DFT results

MgCaGe (P4/nmm, no. 129), (100) slab, 13.1 Å film | HSE06 | E$_{vac}$ − E$_{CBM}$: 3.0 eV
AlIn$_2$As$_3$ (C2, no. 5), (100) slab, 6.3 Å film | r2SCAN | E$_{vac}$ − E$_{CBM}$: 4.6 eV
Li2HgSiSe4 (I-42m), (100) surface, 5.7 Å film | HSE12 | E$_{vac}$ − E$_{CBM}$: 3.7 eV
NbBa$_2$N$_3$ (C2/c, no. 15), (001) slab, 19.7 Å film | PBEsol | E$_{vac}$ − E$_{CBM}$: 2.0 eV
Bi$_2$SO$_6$ (C2/c, no. 15), (001) slab, 15.6 Å film | HSE06 | E$_{vac}$ − E$_{CBM}$: 2.2 eV
copper indium sulfide (Pna2$_1$, no. 33), (010) slab, 7.7 Å film | HISS | E$_{vac}$ − E$_{CBM}$: 3.9 eV; vs experimental value: CuInS2 (chalcopyrite, I-42d): electron affinity 4.04 eV
SnPb$_4$S$_4$Te (R3m, no. 160), (11$\bar{2}$0) slab, 4.2 Å film | LDA | E$_{vac}$ − E$_{CBM}$: 3.4 eV
TlRbO (C2/m, no. 12), (110) slab, 10.6 Å film | r2SCAN | E$_{vac}$ − E$_{CBM}$: 1.2 eV
uranyl fluoride, 2D sheet | r2SCAN | E$_{vac}$ − E$_{CBM}$: 6.4 eV
BaSnNb2O8 (C2/m), (100) surface, 9.0 Å film | PBEsol | E$_{vac}$ − E$_{CBM}$: 4.4 eV
Sn$_3$V$_2$S$_{10}$ (C2/m, no. 12), 2D sheet, 1 layer | rVV10 | E$_{vac}$ − E$_{CBM}$: 6.2 eV
hafnium disulfide, substitutional titanium impurity at the hafnium site in a sheet, 6.25% Ti | HSE06 | E$_{vac}$ − E$_{CBM}$: 5.0 eV
ordered In$_{0.25}$Al$_{0.75}$As$_{0.75}$Sb$_{0.25}$ (P3m1, no. 156), (11$\bar{2}$0) slab, 6.2 Å film | r2SCAN | E$_{vac}$ − E$_{CBM}$: 4.4 eV
Zr$_3$S$_2$Se$_3$Te, 2D sheet | vdW-DF3-opt2 | E$_{vac}$ − E$_{CBM}$: 5.3 eV
KCrSeTe (R3m), (11-20) surface, 5.9 Å film | PBEsol | E$_{vac}$ − E$_{CBM}$: 3.5 eV
HgAg$_2$GeS$_3$Te (Cm, no. 8), (010) slab, 8.0 Å film | mBEEF | E$_{vac}$ − E$_{CBM}$: 4.6 eV
Sr2Zn3O5, (010) film, about 8 Å thick (on the ordered crystal's own axes), with Mg for the outermost Zn | r2SCAN | E$_{vac}$ − E$_{CBM}$: 2.1 eV
SnPbS$_2$ (P2$_1$/c, no. 14), 2D sheet, 2 layers | r2SCAN+rVV10 | E$_{vac}$ − E$_{CBM}$: 3.0 eV
BiAsSe$_3$ (R3m, no. 160), 2D sheet, 1 layer | vdW-DF-C09 | E$_{vac}$ − E$_{CBM}$: 4.9 eV
Cs4RuO4 (I4/m), (100) surface, 4.3 Å film | HSE06 (remark: not the ground state) | E$_{vac}$ − E$_{CBM}$: 1.1 eV
silver fluoride (P6$_3$/mmc, no. 194), (10$\bar{1}$0) slab, 13.2 Å film | HSE12 (remark: doubtful) | E$_{vac}$ − E$_{CBM}$: 5.0 eV
BiScO$_3$ (P2$_1$/c, no. 14), (010) slab, 11.1 Å film | PBEsol | E$_{vac}$ − E$_{CBM}$: 3.6 eV
Cu2ZrS3 (C2/m), (001) surface, 12.8 Å film | HSE06 | E$_{vac}$ − E$_{CBM}$: 3.8 eV
Sn$_3$Pb$_3$S$_2$Se$_4$ (P$\bar{3}$m1, no. 164), (10$\bar{1}$0) slab, 7.3 Å film | PBEsol | E$_{vac}$ − E$_{CBM}$: 4.3 eV
YCaSe$_2$F (P4/nmm, no. 129), (100) slab, 4.0 Å film | r2SCAN | E$_{vac}$ − E$_{CBM}$: 3.5 eV
BiInTe$_2$ (R3m, no. 160), (11$\bar{2}$0) slab, 13.1 Å film | LDA | E$_{vac}$ − E$_{CBM}$: 4.1 eV
zinc germanium nitride (R3m, no. 160), (11$\bar{2}$0) slab, 4.8 Å film | HSE06 | E$_{vac}$ − E$_{CBM}$: 4.7 eV
cesium hexachloroplumbate(IV) (P$\bar{3}$m1, no. 164), (10$\bar{1}$0) slab, 18.9 Å film | r2SCAN+D3(BJ) | E$_{vac}$ − E$_{CBM}$: 4.8 eV
HgPb$_2$S$_3$ (C2/m, no. 12), (001) slab, 12.0 Å film | mTASK | E$_{vac}$ − E$_{CBM}$: 2.8 eV
BaLi$_2$As$_2$ (I4/mmm, no. 139), (100) slab, 9.0 Å film | TM | E$_{vac}$ − E$_{CBM}$: 2.5 eV
ZnCN2 (I-42d), (110) surface, 15.5 Å film | r2SCAN+D3(BJ) | E$_{vac}$ − E$_{CBM}$: 2.9 eV
ordered In$_{0.4}$Ga$_{0.6}$P (I$\bar{4}$m2, no. 119), (100) slab, 4.0 Å film | r2SCAN | E$_{vac}$ − E$_{CBM}$: 3.7 eV